DFT results

Formula; Space group; Method; Remark; Energy of mixing from Ga8P3As4Sb and Al8P3As4Sb in the Pm structure [meV/atom]
Al4Ga4P3As4Sb; No. 6; PBEsol+D3; doubtful: it includes the strain energy of another functional's geometry; 4.569
Al3Ga5P3As4Sb; No. 6; LAK; doubtful: it includes the strain energy of another functional's geometry; 6.759